Calculated properties

CaScAu2 (space group P4/mmm, #123) was studied in DFT (r2SCAN), where its ratio of absorption cross-section to particle volume for a small sphere suspended in water at wavelengths of 400 to 700 nm equals 29 μm²/μm³ and its ratio of absorption cross-section to particle volume for a small sphere suspended in water at wavelengths of 700 to 1350 nm equals 6.7 μm²/μm³.
Ca2MgCu3 (space group R-3m) was studied in DFT (r2SCAN), where its ratio of absorption cross-section to particle volume for a small sphere suspended in water at wavelengths of 400 to 700 nm equals 39 μm²/μm³ and its ratio of absorption cross-section to particle volume for a small sphere suspended in water at wavelengths of 700 to 1350 nm equals 2.4 μm²/μm³.
RhAl5 (space group Pmma) was studied in DFT (r2SCAN), where its ratio of absorption cross-section to particle volume for a small sphere suspended in water at wavelengths of 400 to 700 nm equals 9.3 μm²/μm³ and its ratio of absorption cross-section to particle volume for a small sphere suspended in water at wavelengths of 700 to 1350 nm equals 3.2 μm²/μm³.
Within DFT (r2SCAN), Ho5Si3B (space group P63/mcm, #193) is found to have a ratio of absorption cross-section to particle volume for a small sphere suspended in water at wavelengths of 400 to 700 nm of 17 μm²/μm³ and a ratio of absorption cross-section to particle volume for a small sphere suspended in water at wavelengths of 700 to 1350 nm of 6.9 μm²/μm³.
Within DFT (r2SCAN), Sc2Ir3Ge (space group R-3m, #166) is found to have a ratio of absorption cross-section to particle volume for a small sphere suspended in water at wavelengths of 400 to 700 nm of 15 μm²/μm³ and a ratio of absorption cross-section to particle volume for a small sphere suspended in water at wavelengths of 700 to 1350 nm of 3.6 μm²/μm³.
Ba2Mg4In3Ga (space group P-4m2) was studied in DFT (r2SCAN), where its ratio of absorption cross-section to particle volume for a small sphere suspended in water at wavelengths of 400 to 700 nm equals 18 μm²/μm³ and its ratio of absorption cross-section to particle volume for a small sphere suspended in water at wavelengths of 700 to 1350 nm equals 8.8 μm²/μm³.
CaPd8Cu4 (space group I4/mmm) was studied in DFT (r2SCAN), where its ratio of absorption cross-section to particle volume for a small sphere suspended in water at wavelengths of 400 to 700 nm equals 17 μm²/μm³ and its ratio of absorption cross-section to particle volume for a small sphere suspended in water at wavelengths of 700 to 1350 nm equals 5.4 μm²/μm³.
Ba2Ag3InSb4 (space group P-4m2, #115) was studied in r2SCAN+rVV10, where its ratio of absorption cross-section to particle volume for a small sphere suspended in water at wavelengths of 400 to 700 nm equals 14 μm²/μm³ and its ratio of absorption cross-section to particle volume for a small sphere suspended in water at wavelengths of 700 to 1350 nm equals 7.9 μm²/μm³.
Sc5PdGa2 (space group I4/mcm, #140) was studied in DFT (r2SCAN), where its ratio of absorption cross-section to particle volume for a small sphere suspended in water at wavelengths of 400 to 700 nm equals 25 μm²/μm³ and its ratio of absorption cross-section to particle volume for a small sphere suspended in water at wavelengths of 700 to 1350 nm equals 5.2 μm²/μm³.
Within r2SCAN+rVV10, La3SiBr3 (space group I4132) is found to have a ratio of absorption cross-section to particle volume for a small sphere suspended in water at wavelengths of 400 to 700 nm of 15 μm²/μm³ and a ratio of absorption cross-section to particle volume for a small sphere suspended in water at wavelengths of 700 to 1350 nm of 17 μm²/μm³.
Within DFT (r2SCAN), MgRu3Si2 (space group P4/mmm, #123) is found to have a ratio of absorption cross-section to particle volume for a small sphere suspended in water at wavelengths of 400 to 700 nm of 15 μm²/μm³ and a ratio of absorption cross-section to particle volume for a small sphere suspended in water at wavelengths of 700 to 1350 nm of 10 μm²/μm³.
Within DFT (r2SCAN), Ta4RuC2 (space group Cmcm, #63) is found to have a ratio of absorption cross-section to particle volume for a small sphere suspended in water at wavelengths of 400 to 700 nm of 12 μm²/μm³ and a ratio of absorption cross-section to particle volume for a small sphere suspended in water at wavelengths of 700 to 1350 nm of 4.6 μm²/μm³.